Simulation summary

HSE12 predicts that Mo3N2 (R-3c) has an electronic density of states near the Fermi level (within about 0.2 eV) of 0.389 states/eV per atom.